{"formula": "(0001) surface of β-Si3N4 bearing 6.0 NH2 and 6.0 NH per square nanometer", "case": "band of the Si-N stretch of NH2 bonded to Si (3 modes per cell) at the reacting site after the step N-H* + HfBr4 → N-HfBr3* + HBr, slab model with a cell area of 1.5 nm²", "xc": "rev-vdW-DF2", "remark": "such values missed their lab check in r2SCAN+rVV10; the product may have lower forms; less sure, as it couples to atoms that were held", "intensity-weighted mean harmonic frequency [cm^-1]": 829}
{"formula": "amorphous multicomponent oxide with In, Ga and Zn cations in a mole ratio of 2:3:1", "case": "O atom (bonded to 1 In and 2 Ga; 2.97 Å from the defect) at an O vacancy holding two H (charge +2; as one H on metal and a hydroxyl; the missing O was bonded to 1 In and 2 Ga; nearest metals Ga at 1.8 Å, In at 2.2 Å, Ga at 2.5 Å, Ga at 3.4 Å and Ga at 3.8 Å)", "xc": "LAK on r2SCAN geometries", "remark": "such values missed their lab check; a learned potential made the glass", "C_Q (e²qQ/h) of ¹⁷O [MHz]": 4.11}
{"formula": "a-InGaZnO4 model prepared by cooling at 3 K/ps", "case": "O atom (bonded to 1 In, 1 Ga and 2 Zn; 3.41 Å from the defect) at an O vacancy with one H 2.2 Å away (charge -1; as H on metal; the missing O was bonded to 1 In, 1 Ga and 2 Zn; the metals nearest to the vacant site are Ga at 1.7 Å, Zn at 1.8 Å, Zn at 2.3 Å, In at 2.4 Å and Zn at 2.9 Å)", "xc": "HSE06 on r2SCAN geometries", "remark": "such values missed their lab check; a learned potential made the glass; metals trap two of the electrons, and in HSE06 such forms are almost never as stable as charge +1", "C_Q (e²qQ/h) of ¹⁷O [MHz]": 2.00}
{"formula": "Si(100)-(2×1), with one H on each dimer atom", "case": "F atom (in F2S; bonded to S; one of 2 alike) of reacted SF4 (split into F2S (on Si) and 2 × F (on Si)), coverage 0.85 per nm²", "xc": "r2SCAN ΔSCF on r2SCAN+rVV10 geometries", "remark": "not checked against measurements; other products may be lower", "EB(F 1s) minus mean EB of the 4 F bonded to S in gaseous SF4 [eV]": -4.65, "F 1s CLS, initial-state component, relative to F bonded to S in SF4(g), 4-atom mean [eV]": -1.36, "final-state effect on the F 1s BE shift, referenced to F bonded to S in the gas-phase SF4 molecule (average of 4 such atoms) [eV]": -3.29}
{"formula": "cubic Al3InP4", "sg": "#215", "case": "Co at an interstitial site (Co_i), ordered alloy, elemental reference states for all atomic chemical potentials", "xc": "r2SCAN with HSE06 band edges", "remark": "a lower state may be missing; not checked against measurements", "formation energy with the Fermi level at midgap [eV]": 1.52, "defect charge state q (EF at midgap) [e]": 1}
{"formula": "an O vacancy near the interface of amorphous SiO2 on β-Ga2O3(010)", "case": "3.7 Å into the β-Ga2O3 from interface 1, at a site bonded to 3 Ga", "xc": "DFT-r2SCAN", "remark": "one site in one model; a metastable level in HSE06; the same calculation in HSE06 missed its lab check", "ε(+2/+1) − E_VBM(β-Ga2O3) [eV]": 2.32, "ε(+1/0) − E_VBM(β-Ga2O3) [eV]": 1.94}
{"formula": "hydroxylated rutile SnO2(110), with 4.7 terminal OH and 4.7 bridging OH per nm²", "case": "reaction O-H* + SnCl2 → O-SnCl* + HCl (first ligand exchange), 1.29 nm² cell", "xc": "r2SCAN+rVV10", "remark": "sensitive to the slab's thickness", "zero-point energy correction to the transition-state energy relative to the separated reactants [eV]": -0.09, "ZPE contribution to the overall reaction energy, with reactants and products both at infinite separation [eV]": -0.12}
{"formula": "wurtzite Al0.67Sc0.33N(0001) film sandwiched between two Pt(111) electrodes under short-circuit boundary conditions", "case": "8 cation planes thick, ordered alloy with zigzag chains of the rarer cation, fcc Pt strained to fit the film, single domain, with 1/3 O added for each outermost cation at its top interface, polarized toward the top interface", "xc": "TASK on r2SCAN+rVV10 geometries", "remark": "the same calculation in HSE06 missed its lab check; an interface reacted", "electron injection barrier at the electrode from which the polarization points away [eV]": 2.14, "electron barrier Φe at the interface with positive bound polarization charge [eV]": 1.30, "depth of the valence-band maximum below the electrode Fermi level (P away from the interface) [eV]": 1.56, "φBp at the interface where P points from the film into the electrode [eV]": 2.39}
{"formula": "orthorhombic dimolybdenum carbide (Mo2C)", "sg": "#60", "case": "Mn at an interstitial site (Mn_i)", "xc": "DFT-r2SCAN", "remark": "not checked against measurements", "heat of solution of Mn from bulk manganese [eV]": 4.10}
{"formula": "a-InGaO (In:Ga = 1:1)", "case": "O atom (bonded to 2 In and 2 Ga; 3.35 Å from the defect) at an O vacancy holding one H (charge -1; as H on metal; the missing O was bonded to 2 In and 2 Ga; nearest metals Ga at 2.3 Å, In at 2.3 Å, Ga at 2.5 Å, In at 2.7 Å and Ga at 2.8 Å)", "xc": "LAK on r2SCAN geometries", "remark": "such values missed their lab check; a learned potential made the glass; it may ionize in a larger cell; metals trap two of the electrons, and in HSE06 such forms are almost never as stable as charge +1", "C_Q (e²qQ/h) of ¹⁷O [MHz]": -3.38}
{"formula": "C diffusion in bulk Ir", "xc": "RPBE+D4", "remark": "the same calculation in r2SCAN missed its lab check", "ΔEm, C interstitial [eV]": 1.78}
{"formula": "the reaction CH3OH* → CH2OH* + H* on Rh(111) precovered with 11.9 O per nm²", "case": "1.01 nm² cell", "xc": "optB88-vdW//rev-vdW-DF2", "remark": "the same calculation in rev-vdW-DF2 missed its lab check on clean surfaces' barriers; the barrier may be too high, as the path starts above the reactants' lowest state", "activation energy from the adsorbed reactant [eV]": 1.18, "transition-state destabilisation relative to the clean surface, both energies referenced to the gas (positive = less stable) [eV]": 0.19}
{"formula": "Al(CH3) adsorbed on Al-terminated γ-TiAl(110) precovered with 15.3 Al per nm²", "case": "periodic surface cell of 1.37 square nanometres", "xc": "rev-vdW-DF2", "d_min(Al_ads-Al_surf) [angstrom]": 2.71, "intra-adsorbate Al–C bond length [angstrom]": 1.98, "intra-adsorbate C–H bond length [angstrom]": 1.10}
{"formula": "atomic H adsorbed on Si-terminated CoSi2(111) precovered with 3.4 (EtCp) per nm²", "case": "periodic surface cell of 1.49 square nanometres", "xc": "rev-vdW-DF2", "remark": "this method missed its lab check on clean surfaces; the layer has a lower arrangement that the search missed", "E_form (ref. H2(g)) [eV]": -0.51}
{"formula": "WSe2", "case": "recoiling Se atom, 2H polytype, bonded to 3 W, 150-atom cell at 0 K, at r2SCAN+rVV10's lattice, kicked about 3° off the line of one of its bonds, towards that neighbour, 3° from pointing at a bonded neighbour, 46° from the c axis, on a line that passes 0.1 Å from the W atom 2.5 Å ahead, one trajectory after a recoil of 35.7 eV", "xc": "r2SCAN molecular dynamics", "displacement of the primary knock-on atom from its lattice site at 6.09 fs [angstrom]": 0.56, "displacement of the primary knock-on atom from its lattice site at 8.71 fs [angstrom]": 0.78, "displacement of the primary knock-on atom from its lattice site at 13.79 fs [angstrom]": 1.08, "displacement of the primary knock-on atom from its lattice site at 20.2 fs [angstrom]": 1.09, "displacement of the primary knock-on atom from its lattice site at 27.2 fs [angstrom]": 0.84, "displacement of the primary knock-on atom from its lattice site at 42.1 fs [angstrom]": 0.27}
{"formula": "Mo48Si12O40 in the amorphous state", "case": "liquid-quenched, without atomic vibrations", "xc": "r2SCAN + Kubo-Greenwood on PBEsol geometries", "remark": "this method missed its lab check on glasses; the true value may be far higher, owing to localization; its elements have begun to separate, so it may depend on the cell's size; a learned potential made the glass", "residual resistivity ρ0 [micro-ohm cm]": 449}
{"formula": "N_O with added F near the a-HfO2/a-In2O3 interface", "case": "d_int = 2.3 Å (in a-In2O3, from interface #1)", "xc": "HISS", "remark": "one site in one model; a metastable level in HSE06; includes a wider rearrangement of the stack; an unsure charge correction; its depth differs with its charge; the same calculation in HSE06 missed its lab check", "Et − Ev (+6/+5), a-In2O3 [eV]": 1.88}
{"formula": "the aqueous equilibrium [Cd(C6H4O2)(H2O)3] ⇌ [Cd(C6H4O2)(OH)(H2O)]⁻ + H2O + H⁺", "case": "ligand, in any protonation state: catecholate", "xc": "LC-ωPBE-D3(BJ)/SMD//B3LYP-D4 with no outer waters and a literature proton hydration energy", "remark": "the same calculation in ωB97M-V/SMD missed its lab check; the method's mean absolute error on like measurements is 4.1 log units", "acidity constant pK_a at 25 °C": 12.3}
{"formula": "amorphous multicomponent oxide with In, Ga and Zn cations in a mole ratio of 3:1:1", "case": "In atom (neighbours O at 2.09, 2.12, 2.14 and 2.21 Å; H at 1.75 Å; nearest metal Ga at 3.11 Å; 1.75 Å from the defect) at an O vacancy with one H 2.2 Å away (charge -1; as H on metal; the missing O was bonded to 4 In; the metals nearest to the vacant site are In at 1.8 Å, In at 2.0 Å, In at 2.4 Å, In at 2.6 Å and In at 3.7 Å)", "xc": "HSE06 ΔSCF on r2SCAN geometries", "remark": "not checked against measurements; a learned potential made the glass; it may ionize in a larger cell; metals trap two of the electrons, and in HSE06 such forms are almost never as stable as charge +1; without the cell's charged background, about 0.2 eV higher per unit of positive charge", "In 3d core-level shift (CLS) from the mean In binding energy in the pristine film [eV]": -0.16}
{"formula": "adsorbed Si(CH3)3 splitting into adsorbed Si(CH3)2 and CH3 on θ-CuAl2(101) (Al/Cu-terminated)", "xc": "r2SCAN+rVV10//rev-vdW-DF2", "remark": "the same calculation in rev-vdW-DF2 missed its lab check", "activation energy from the adsorbed reactant [eV]": 0.54}
{"formula": "the reaction 5 Ti(N(CH3)2)2Cl2(g) + 13 SiH3CH3(g) → Ti5Si3(s) + 10 CH3NCH2(g) + 10 SiH3Cl(g) + 3 H2(g) + 13 CH4(g)", "xc": "ωB97M-V with measured sublimation enthalpies and rev-vdW-DF2's formation energy of the solid", "remark": "this method missed its lab check", "ΔHr at 298 K [eV]": 8.40}
{"formula": "complexation reaction [Ce(H2O)8]³⁺ + C4H4O5²⁻ = [Ce(C4H4O5)(H2O)6]⁺ + 2 H2O in water", "case": "ligand, in any protonation state: L-malate", "xc": "ωB97M-V/C-PCM//B3LYP-D4 with no outer waters", "remark": "the same calculation in ωB97M-V/SMD missed its lab check", "log₁₀ K_bind (25 °C)": 26.6}
{"formula": "trigonal diniobium nitride (Nb2N)", "sg": "#162", "case": "V_N–O complex, most stable of the nonequivalent N vacancy sites", "xc": "r2SCAN+rVV10 on rescaled r2SCAN geometries", "remark": "not checked against measurements; includes the vacancy's move to another kind of site", "common logarithm of the vacancy content per matrix atom that puts half of the O in O–vacancy complexes at 100 °C": -23.9, "common logarithm of the vacancy content per matrix atom that puts half of the O in O–vacancy complexes at 400 °C": -13.4, "common logarithm of the vacancy content per matrix atom that puts half of the O in O–vacancy complexes at 800 °C": -8.5}
{"formula": "magnesium aluminate spinel", "case": "Nb substituting for Al (NbAl)", "xc": "r2SCAN with HSE06 band edges", "highest thermodynamically stable charge state [e]": 2, "lowest thermodynamically stable charge state [e]": -1}
{"formula": "hydroxylated monoclinic HfO2(001), with 7.6 bridging OH per nm²", "case": "band of the Hf-O stretch of OH bonded to three Hf (mixed with the symmetric Hf-O stretch of OH bonded to two Hf; the higher in wavenumber of 2 such; one mode per cell) at the reacting site before the step O-H* + O-HfCl3* → (O)2HfCl2* + HCl (earlier: HfCl4 binds at O-H and loses Cl as HCl; one surface proton had also moved), 1.1 nm² cell", "xc": "r2SCAN+rVV10", "⟨d⟩ of the stretching bonds [angstrom]": 2.122, "axial component of the bond's Cartesian interatomic force constant [eV/Å²]": 7.4}
{"formula": "tetragonal hafnium silicate (HfSiO4)", "sg": "#141", "case": "Ti substituting for Hf (TiHf), charge -2, spin 1, about Cs symmetry, nucleus: O with 1 Si at 1.60 Å, 1 Hf at 2.12 Å and 1 Ti at 2.12 Å, 2.12 Å from the atom with the most spin", "xc": "r2SCAN on HSE06 geometries", "remark": "in a test radical the isotropic part was over 25% off the all-electron value", "Fermi contact hyperfine coupling a_iso of ¹⁷O [MHz]": 2.67, "axial component of the ¹⁷O hyperfine tensor, (A∥ − A_iso)/2 [MHz]": 0.02}
{"formula": "the aqueous reaction H3PO4 + Ti(OH)(OSiH3)3 → Ti(OH)(OSiH3)2(OP(O)(OH)2) + SiH3(OH)", "case": "undissociated molecules at 1 mol/L in pure water, no explicit solvent", "xc": "ωB97M-V/C-PCM//B3LYP-D4", "remark": "checked against only a few measurements", "reaction free energy at 25 °C [kJ mol⁻¹]": 15.3}
{"formula": "CH3CH2OH* → CH2CH2OH* + H* on Ru(0001) with 1.3 1,5-cyclooctadiene molecules per nm² preadsorbed", "case": "1.59 nm² cell, cod: 1,5-cyclooctadiene", "xc": "harmonic transition-state theory on optB88-vdW//rev-vdW-DF2", "remark": "the same calculation in rev-vdW-DF2 missed its lab check on clean surfaces' barriers", "log10 of the forward rate coefficient in s⁻¹ at 200 °C": 4.4, "log10 of the forward rate coefficient in s⁻¹ at 300 °C": 5.7, "log10 of the forward rate coefficient in s⁻¹ at 400 °C": 6.6, "log10 of the reverse reaction rate per site in s⁻¹ at unit coverages and 300 °C": 5.8}
{"formula": "the reaction Ta(HN(CH3)2)(N(CH3)2)2(NH)* → Ta(N(CH3)2)2(NH)* + HN(CH3)2* on N-terminated ε-TaN(10-11)", "xc": "rev-vdW-DF2", "remark": "this method missed its lab check", "activation energy from the adsorbed reactant [eV]": 0.42}
{"formula": "reaction Ni(iPr-amd)2* → Ni(iPr-amd)* + iPr-amd* on Al/Ni-terminated NiAl(110) precovered with 7.3 CH3 per nm²", "case": "1.64 nm² cell, iPr-amd: N,N'-diisopropylacetamidinate", "xc": "optB88-vdW//rev-vdW-DF2", "remark": "the same calculation in rev-vdW-DF2 missed its lab check on clean surfaces' barriers; the barrier may be too high, as the path starts above the reactants' lowest state; the clean surface was searched harder than the layer; only an estimate, as no saddle converged; it binds differently on the clean surface", "transition-state destabilisation relative to the clean surface, both energies referenced to the gas (positive = less stable) [eV]": 3.47}
{"formula": "aqueous cleavage of the Si-B bond of Si(OH)3-BH3⁻ (a cluster model of boron-doped silicon) by F⁻", "case": "microsolvated by 3 additional H2O, c(etchant) = 1 mol/L, dissociative path", "xc": "ωB97M-V/C-PCM//B3LYP-D4", "remark": "this method missed its lab check; continuum solvation is poor at so high a charge", "free energy of the product complex with respect to the isolated reactants at 25 °C [kJ mol⁻¹]": -76.1}
{"formula": "gaseous (CH2SiH2)2", "case": "name: 1,3-disilacyclobutane", "xc": "binary-encounter-Bethe (BEB) theory on G0W0 levels//ωB97X-D3(BJ)", "remark": "not checked against measurements", "total electron ionization cross section at 100 eV [Å²]": 13.3, "total electron ionization cross section at 200 eV [Å²]": 9.98, "total electron ionization cross section at 500 eV [Å²]": 5.61, "total electron ionization cross section at 1000 eV [Å²]": 3.34}